DFT results

Within DFT-r2SCAN, Hf5In2 (C2/m, no. 12) is found to have a unscreened plasma energy of free electrons of 2.95 eV, a least unscreened plasma energy over polarisations of 2.33 eV, a lowest plasmon of 14.59 eV, a sunlight absorbed by an opaque piece of 43 %, a daylight through a 10 nm film of 23 % and a width of hyperbolic range of 0.00 eV. Zr2MnIr (P4/mmm, no. 123) was studied in DFT-r2SCAN, where its unscreened plasma energy of free electrons equals 5.32 eV, its least unscreened plasma energy over polarisations equals 5.20 eV, its lowest plasmon equals 14.15 eV, its plasmonic quality −ε1/ε2 at 633 nm equals 0.19, its sunlight absorbed by an opaque piece equals 41 % and its daylight through a 10 nm film equals 27 %. Nb3V8Sn (P3m1, no. 156) was studied in DFT-r2SCAN, where its unscreened plasma energy of free electrons equals 2.49 eV, its least unscreened plasma energy over polarisations equals 1.50 eV, its lowest plasmon equals 10.95 eV, its plasmonic quality −ε1/ε2 at 633 nm equals 0.02, its sunlight absorbed by an opaque piece equals 37 % and its daylight through a 10 nm film equals 15 %. Ni2HfGa (Fm-3m) was studied in DFT-r2SCAN, where its unscreened plasma energy of free electrons equals 4.38 eV, its lowest plasmon equals 16.51 eV, its sunlight absorbed by an opaque piece equals 47 %, its daylight through a 10 nm film equals 30 % and its mean interband ε2 from 800 to 2500 nm equals 28. Within DFT-r2SCAN, Bi2PdO4 (I4cm, no. 108) is found to have a unscreened plasma energy of free electrons of 1.60 eV, a least unscreened plasma energy over polarisations of 1.43 eV, a lowest plasmon of 0.67 eV, an interband onset of 1.19 eV, a width of clear window above plasmon of 0.51 eV and a sunlight absorbed by an opaque piece of 79 %. Rh6IrGa (P4/mmm, no. 123) was studied in DFT-r2SCAN, where its unscreened plasma energy of free electrons equals 5.26 eV, its least unscreened plasma energy over polarisations equals 3.85 eV, its plasmonic quality −ε1/ε2 at 633 nm equals 0.79, its sunlight absorbed by an opaque piece equals 23 %, its daylight through a 10 nm film equals 11 % and its width of hyperbolic range equals 0.00 eV. Within DFT-r2SCAN, Y4SbS2 (Cmcm, no. 63) is found to have a unscreened plasma energy of free electrons of 2.20 eV, a least unscreened plasma energy over polarisations of 1.85 eV, a lowest plasmon of 15.09 eV, a plasmonic quality −ε1/ε2 at 633 nm of 0.10, a sunlight absorbed by an opaque piece of 51 % and a daylight through a 10 nm film of 44 %. Within DFT-r2SCAN, Mo2RuPd (I4/mmm) is found to have a unscreened plasma energy of free electrons of 6.96 eV, a least unscreened plasma energy over polarisations of 6.14 eV, a lowest plasmon of 9.95 eV, a plasmonic quality −ε1/ε2 at 633 nm of 0.04, a sunlight absorbed by an opaque piece of 32 % and a daylight through a 10 nm film of 9 %. Sb2Se (P2/m) was studied in r2SCAN+rVV10, where its unscreened plasma energy of free electrons equals 6.95 eV, its least unscreened plasma energy over polarisations equals 6.36 eV, its lowest plasmon equals 16.60 eV, its plasmonic quality −ε1/ε2 at 633 nm equals 1.1, its sunlight absorbed by an opaque piece equals 21 % and its daylight through a 10 nm film equals 17 %. Co4Al13 (C2/m, no. 12) was studied in DFT-r2SCAN, where its unscreened plasma energy of free electrons equals 3.27 eV, its least unscreened plasma energy over polarisations equals 2.85 eV, its lowest plasmon equals 17.90 eV, its sunlight absorbed by an opaque piece equals 48 %, its daylight through a 10 nm film equals 18 % and its width of hyperbolic range equals 0.00 eV. Within DFT-r2SCAN, Y3AgGa12 (P4/mmm, no. 123) is found to have a unscreened plasma energy of free electrons of 5.23 eV, a least unscreened plasma energy over polarisations of 3.84 eV, a lowest plasmon of 14.03 eV, a plasmonic quality −ε1/ε2 at 633 nm of 0.51, a sunlight absorbed by an opaque piece of 26 % and a daylight through a 10 nm film of 12 %. Sc4ZrSb5 (Immm, no. 71) was studied in r2SCAN+rVV10, where its unscreened plasma energy of free electrons equals 3.01 eV, its least unscreened plasma energy over polarisations equals 2.38 eV, its lowest plasmon equals 15.91 eV, its sunlight absorbed by an opaque piece equals 55 %, its daylight through a 10 nm film equals 28 % and its width of hyperbolic range equals 0.00 eV.